DFT-r2SCAN gives HfTi2N3 (Immm) a total magnetic moment per atom of 0.00 Bohr magnetons per atom. r2SCAN+rVV10 predicts that CuBSe2 (C222) has a total magnetic moment per atom of 0.00 Bohr magnetons per atom. DFT-r2SCAN predicts that Hf5Ru8Pt15B4 (P-6m2) (remark: the magnetic order is undecided) has a total magnetic moment per atom of 0.00 Bohr magnetons per atom. DFT-r2SCAN predicts that KMg4P3 (P4/mmm) has a total magnetic moment per atom of 0.00 Bohr magnetons per atom.